[r2SCAN meta-GGA] monoclinic AgSn2Sr2 in C2/m: colour CIELAB (L*) = 74, colour CIELAB (a*) = 0.00, colour CIELAB (b*) = -3, colour CIELAB (C*) = 3
[r2SCAN shifted to the HSE06 gap] orthorhombic O4SnZr in Cmmm: refractive index at long wavelengths = 1.99, electronic permittivity = 3.97, refractive index at 589 nm = 2.03, birefringence at long wavelengths = 0.116, birefringence at 589 nm = 0.120, Abbe number = 38
[r2SCAN meta-GGA] monoclinic Ba6CuIn2N in C2/m: states at the Fermi level = 0.58 per eV per atom
[r2SCAN+U] FeSb3(PO4)6 in R3: electrons per atom (filled shells, P 3p) = 1.1, band centre from the valence band top (filled shells, P 3p) = -5.38 eV, electrons per atom (filled shells, O 2p) = 5.1, band centre from the valence band top (filled shells, O 2p) = -3.03 eV
[HSE06 hybrid DFT] monoclinic Cd2F8Rh in C2/m: computed least direct gap = 2.32 eV
[r2SCAN meta-GGA] tetragonal LaPd2Si3 in I4/mmm: absorption of a small sphere in water (400 to 700 nm) = 19 μm²/μm³, absorption of a small sphere in water (700 to 1350 nm) = 6.9 μm²/μm³
[r2SCAN meta-GGA] orthorhombic GaMgZn6 in Pmm2: width of hyperbolic range = 0.00 eV, mean interband ε2 from 800 to 2500 nm = 62
[r2SCAN meta-GGA] orthorhombic Au2La7Pt2 in Imm2: mean Bader basin volume (La) = 27.6 Å³, mean Bader basin volume (Pt) = 35.0 Å³, mean Bader basin volume (Au) = 36.9 Å³